crystal & symmetry & case & method & remark & result & lab value \\
\hline
rock-salt SnAs & Fm-3m & - & vdW-DF-C09 & - & average DOS within approximately ±0.2 eV of the Fermi level 0.317 states/eV per atom; mean magnitude of the group velocity on the Fermi surface 14.92 10⁵ m/s & - \\
hexagonal ordered Ni$_2$Ge$_{1.5}$Si$_{1.5}$ & P$\bar{6}$m2 & - & DFT-LDA & - & average DOS within approximately ±0.2 eV of the Fermi level 0.303 states/eV per atom & - \\
tetragonal Al1 Bi1 O6 Sr2 & P4/mmm & - & DFT (PBEsol) & doubtful & average DOS within approximately ±0.2 eV of the Fermi level 0.080 states/eV per atom & - \\
cubic La1 O1 & Fm$\bar{3}$m & - & DFT (PBEsol) & doubtful & average DOS within approximately ±0.2 eV of the Fermi level 0.488 states/eV per atom & - \\
orthorhombic Ti$_3$Sn & - & uniaxial ε_[010] = +2%, ε$_⊥$ = 0 & DFT (PBEsol) & - & average DOS within approximately ±0.2 eV of the Fermi level 0.941 states/eV per atom; strain energy 2.792 meV per atom; uniaxial stress σ (positive in tension) 3.763 GPa & - \\
Pd & - & - & DFT (PBE) & - & average DOS within approximately ±0.2 eV of the Fermi level 2.235 states/eV per atom; mean magnitude of the group velocity on the Fermi surface 2.741 10⁵ m/s; G$_{VRH}$ 42.69 GPa; Young's modulus (Voigt–Reuss–Hill average) 118.0 GPa; C$_{11}$ 199.4 GPa; C$_{12}$ 152.0 GPa & shear modulus 43 GPa (polycrystal), Young's modulus 123 GPa (polycrystal, 293 K), C11 227.1 GPa (cubic, single crystal), C12 176 GPa (cubic, single crystal, 298 K, adiabatic) \\
monoclinic Rh1 Ru1 & C2 & ε$_{biax}$ = +1% in the (010) plane & DFT-LDA & - & average DOS within approximately ±0.2 eV of the Fermi level 1.001 states/eV per atom & - \\
orthorhombic Pd1 Sn4 & Ccce & -2.25% biaxial (100) strain at constant perpendicular cell length & DFT (PBE) & doubtful & average DOS within approximately ±0.2 eV of the Fermi level 0.345 states/eV per atom & - \\
beta-Sn & - & - & LAK & - & average DOS within approximately ±0.2 eV of the Fermi level 0.474 states/eV per atom; mean magnitude of the group velocity on the Fermi surface 12.76 10⁵ m/s; Drude plasma energy ħω_p averaged over directions 8.623 eV; bare in-plane plasma frequency ω$_p$,ab 8.916 eV; bare c-axis plasma frequency ω$_p$,c 8.004 eV; bulk resistivity × MFP, directional mean 9.132 10⁻¹⁶ Ω m² & - \\
trigonal Hf1 Mo1 N2 & P$\bar{3}$m1 & - & r2SCAN meta-GGA & - & average DOS within approximately ±0.2 eV of the Fermi level 0.311 states/eV per atom & - \\
trigonal Mo2 S3 Se3 V1 & P3m1 & - & optB88-vdW & - & average DOS within approximately ±0.2 eV of the Fermi level 0.183 states/eV per atom; spin polarization around the Fermi energy -50.29 %; largest on-site spin moment 0.840 Bohr magnetons & - \\
trigonal C3 Nb2 W1 & P$\bar{3}$m1 & ε$_{biax}$ = -1% in the (0001) plane & DFT (PBE) & - & average DOS within approximately ±0.2 eV of the Fermi level 0.414 states/eV per atom; strain energy 4.198 meV per atom; average in-plane stress (σ$_{xx}$ + σ$_{yy}$)/2 (tensile > 0) -5.834 GPa & - \\
trigonal Bi2 Cd2 Te5 & P$\bar{3}$m1 & - & DFT-LDA & doubtful & average DOS within approximately ±0.2 eV of the Fermi level 0.080 states/eV per atom & - \\
Co3PtNi3 & R3m & +2% uniaxial strain along [0001] & DFT (PBE) & - & average DOS within approximately ±0.2 eV of the Fermi level 1.239 states/eV per atom; spin polarization around the Fermi energy -72.89 %; largest on-site spin moment 1.771 Bohr magnetons & - \\
trigonal Ag1 Al3 Ni1 & P3m1 & - & DFT (PBEsol) & - & average DOS within approximately ±0.2 eV of the Fermi level 0.197 states/eV per atom & - \\
orthorhombic Bi2 Sr2 Zn1 & Ibam & - & DFT (PBE) & doubtful & average DOS within approximately ±0.2 eV of the Fermi level 0.082 states/eV per atom & - \\
Nb1 Pd1 Se6 Ta1 & - & 2D sheet, constrained to the PdTaNbS$_6$ lattice & r2SCAN meta-GGA & doubtful & average DOS within approximately ±0.2 eV of the Fermi level 0.170 states/eV per atom & - \\
orthorhombic Au3 Si2 Zn3 & Pmmm & under 8 GPa pressure & DFT (PBEsol) & doubtful: the k-mesh, or the interpolation on it, may be too coarse & average DOS within approximately ±0.2 eV of the Fermi level 0.331 states/eV per atom & - \\
TiWO4 & Cmmm & +1.2% biaxial strain in the (001) plane & DFT (PBE) & - & average DOS within approximately ±0.2 eV of the Fermi level 0.629 states/eV per atom; strain energy 4.047 meV per atom; average in-plane stress (σ$_{xx}$ + σ$_{yy}$)/2 (tensile > 0) 4.747 GPa & - \\
trigonal GeSb$_2$Te$_4$ & - & - & DFT (PBE) & doubtful & average DOS within approximately ±0.2 eV of the Fermi level 0.313 states/eV per atom & - \\
tetragonal Co3 Mo2 Ni3 & P4mm & - & DFT (PBEsol) & - & average DOS within approximately ±0.2 eV of the Fermi level 1.183 states/eV per atom & - \\
orthorhombic As2 In3 N1 & Immm & - & DFT (PBE) & - & average DOS within approximately ±0.2 eV of the Fermi level 0.263 states/eV per atom & - \\
rhombohedral Bi1 Lu2 Sb1 & R$\bar{3}$m & constrained to the La$_2$SbBi lattice & DFT (PBE) & - & average DOS within approximately ±0.2 eV of the Fermi level 0.136 states/eV per atom & - \\
Al4AsPN2 & P-42m & - & vdW-DF-cx & - & average DOS within approximately ±0.2 eV of the Fermi level 0.146 states/eV per atom & - \\
TaNb2CN2 & Immm & - & SCAN & - & average DOS within approximately ±0.2 eV of the Fermi level 0.424 states/eV per atom & - \\
C49 HfGe$_2$ & - & ε$_{biax}$ = +1% in the (001) plane & DFT (PBEsol) & - & average DOS within approximately ±0.2 eV of the Fermi level 0.267 states/eV per atom; strain energy 2.187 meV per atom; average in-plane stress (σ$_{xx}$ + σ$_{yy}$)/2 (tensile > 0) 2.077 GPa & - \\
NiAs-type VP & - & - & r2SCAN meta-GGA & - & average DOS within approximately ±0.2 eV of the Fermi level 0.616 states/eV per atom & - \\
monoclinic Al1 Li2 Ni1 O4 & C2/m & ε$_{biax}$ = +3% in the (001) plane & DFT (PBE) & - & average DOS within approximately ±0.2 eV of the Fermi level 0.177 states/eV per atom; spin polarization around the Fermi energy 99.98 %; largest on-site spin moment 0.757 Bohr magnetons & - \\
cubic Ag1 La1 O3 & Pm$\bar{3}$m & under 15 GPa pressure & DFT (PBE) & - & average DOS within approximately ±0.2 eV of the Fermi level 0.166 states/eV per atom & - \\
ZnSnS2 & P4mm & - & rev-vdW-DF2 & doubtful & average DOS within approximately ±0.2 eV of the Fermi level 0.182 states/eV per atom & - \\
trigonal Ge1 Mo1 Ti1 & P3m1 & - & DFT (PBEsol) & - & average DOS within approximately ±0.2 eV of the Fermi level 0.678 states/eV per atom; mean magnitude of the group velocity on the Fermi surface 2.665 10⁵ m/s; Drude plasma energy ħω_p averaged over directions 3.311 eV; bare in-plane plasma frequency ω$_p$,ab 3.123 eV; bare c-axis plasma frequency ω$_p$,c 3.658 eV; bulk resistivity × MFP, directional mean 16.79 10⁻¹⁶ Ω m² & - \\
tetragonal Co1 Mn1 Nb1 Sc1 & P4mm & - & DFT (PBEsol) & doubtful & average DOS within approximately ±0.2 eV of the Fermi level 0.446 states/eV per atom & - \\